DFT results

compound & symmetry & case & method & mean NN distance [Å] & min. Nb–1NN distance [Å] & longest Nb bond length in the first coordination shell [Å] \\
\hline
NbMo6 & R-3m & +2.4% biaxial strain in the (0001) plane, other dimensions held & r²SCAN & 2.720 & 2.772 & 2.815 \\